DFT results

C16H11BrO (#14), P = 1 GPa by r²SCAN+rVV10 => hole mass (harmonic mean over directions) 3.429 m_e
defect chalcopyrite In2HgSe4 by DFT (r2SCAN) => hole mass (harmonic mean over directions) 0.270 m_e
AlFeNaH6 (#149) by TASK (remark: doubtful) => hole mass (harmonic mean over directions) 6.994 m_e
Cd2Al2S2Se3 (P-3m1), on the lattice of Mg2Al2S2Se3 by r²SCAN+D3(BJ) => hole mass (harmonic mean over directions) 0.476 m_e
chalcopyrite BeGeN2 by DFT-PBEsol => hole mass (harmonic mean over directions) 0.544 m_e, shear modulus (Hill average) 145.6 GPa, Young's modulus (Hill average) 352.3 GPa, elastic constant C11 319.5 GPa, elastic constant C12 141.1 GPa
SnMg6O8 (#225), (001) biaxial strain, ε = -0.75% by MS0 (remark: doubtful) => hole mass (harmonic mean over directions) 1.565 m_e
GeSi13 (Cm), at 1.5 GPa by WC => hole mass (harmonic mean over directions) 0.214 m_e
CO2 (#136), P = 6 GPa by optB88-vdW (remark: doubtful) => hole mass (harmonic mean over directions) 1.966 m_e
delafossite ScCuO2 (R-3m) by r²SCAN-L (remark: doubtful) => hole mass (harmonic mean over directions) 1.010 m_e
C18H12N4 (#2), P = 2 GPa by HISS (remark: doubtful) => hole mass (harmonic mean over directions) 0.595 m_e
BaAsTe2F (#12) by r²SCAN-L (remark: doubtful: the gap is so narrow that the bands may be inverted) => hole mass (harmonic mean over directions) 1.177 m_e
SrGeSb2O8 (#12) by hybrid DFT (HSE06) (remark: doubtful) => hole mass (harmonic mean over directions) 2.428 m_e